{"formula": "IrSi", "sg": "Pnma", "case": "interstitial argon (Ar_i) diffusion, on the way Ar takes a site of Si and pushes that atom out", "xc": "PBEsol on rescaled r2SCAN geometries", "remark": "not checked against measurements; the small cell strains the interstitial, raising its energy; the small cell strains the saddle, raising its energy; a lower path may have been missed", "[010] migration barrier ΔE_mig without zero-point vibrational energy (ZPVE) [eV]": 1.97, "migration energy Em along [010] including r2SCAN ZPE [eV]": 1.96}